Calculated properties

SevenNet-l3i5 (machine-learned potential) predicts that CuGeAsSe (R3m) has an enthalpy of formation of -0.15 eV per atom.
DFT-r2SCAN predicts that ZrPtPdZn (#119) has an enthalpy of formation of -0.84 eV per atom.
MACE-MPA-0 (machine-learned potential) predicts that LaGaSe2 (#6) has an enthalpy of formation of -1.39 eV per atom.
mBEEF gives LaCoBN (#129) (remark: doubtful: it includes the strain energy of another functional's geometry) an enthalpy of formation of -0.97 eV per atom.
DFT-PBEsol gives K2LuGaO4 (P2/m) an enthalpy of formation of -2.22 eV per atom.
DFT (LDA) gives SrCaAl4Pt2Pb2 (#38) an enthalpy of formation of -0.67 eV per atom.
MACE-MPA-0 (machine-learned potential) gives V3C2N (#71) an enthalpy of formation of -0.66 eV per atom.
rSCAN predicts that In2AlNSb2 (#119) has an enthalpy of formation of 0.05 eV per atom.
DFT-PBEsol predicts that Al3BN2P2 (#115) has an enthalpy of formation of -0.77 eV per atom.
r2SCAN+SOC predicts that CaMg2Y3Te3Se3 (#8) (remark: doubtful: it includes the strain energy of another functional's geometry) has an enthalpy of formation of -1.57 eV per atom.
SevenNet-l3i5 (machine-learned potential) predicts that Ti5NbN6 (P-3m1) has an enthalpy of formation of -1.63 eV per atom.
vdW-DF-C09 predicts that ScZr3Ga2 (#115) (remark: doubtful: it includes the strain energy of another functional's geometry) has an enthalpy of formation of -0.41 eV per atom.